Simulation summary

GaAl2BN4 (Pmm2) by r2SCAN meta-GGA (remark: doubtful: it includes the strain energy of another functional's geometry) → formation energy -0.65 eV/atom
HgSO4 (Pmn21) by DFT (PBE) (remark: doubtful: it includes the strain energy of another functional's geometry) → formation energy -1.01 eV/atom [experiment: formation enthalpy -704.2 kJ/mol, or -1.216 eV/atom (orthorhombic, 298 K)]